Computed values

When Hg2Zn3S2Te3 in Imm2, No. 44 is calculated with HISS, the volume is 26.9 Å³ per atom.